Simulation summary

[r2SCAN] trigonal Cd3SSe2 [P3m1, no. 156]: cell parameter a = 4.281 Å, lattice constant c = 20.93 Å, crystal density = 5.272 g/cc, average nearest-neighbor distance = 2.605 Å